First-principles data

the gas-phase dissociation Si(NMe2)2(OH) → Si(NMe2)(OH) + NMe2 was studied in PBE0-D3(BJ)//ωB97X-D3(BJ) (remark: not checked against measurements), where its bond dissociation energy at 0 K equals 1.91 eV.
Within HSE06 (partly with r2SCAN force constants) + T-matrix and Boltzmann transport, a Si(Ga) center in GaAs (charge +1, no free-carrier scattering, 1e20 defects/cm³) (remark: the same calculation in r2SCAN missed its lab check on dopants that give free carriers; the defect's scattering is probably a little low) is found to have a lattice thermal conductivity κ_L at 300 K for a boundary mean free path of 20 nm of 6.51 W/m-K, a lattice thermal conductivity κ_L at 300 K for a boundary mean free path of 100 nm of 14.0 W/m-K and a lattice thermal conductivity κ_L at 300 K for a boundary mean free path of 1000 nm of 26.4 W/m-K.
dissociative electron attachment to gas-phase Si(CF₃)F₂ forming CF₃⁻ and SiF₂ was studied in PBE0-D3(BJ)//ωB97X-D3(BJ) (remark: not checked against measurements), where its 0 K thermochemical limit for the reaction equals -0.02 eV.
The full 60° dislocation in AlP in F4̄3m (Burgers vector 1/2⟨110⟩, line along ⟨110⟩, glide plane (111), core structure: glide set, with a 5/7 ring and a single period, dipole array with cores 19 Å apart) was studied in DFT-r2SCAN (remark: not checked against measurements), where its length of the most compressed Al-P bond, P core equals 2.30 Å, its length of the most extended aluminum–phosphorus bond at the phosphorus core equals 2.50 Å and its length of the P-P bond at the P dislocation core equals 2.20 Å.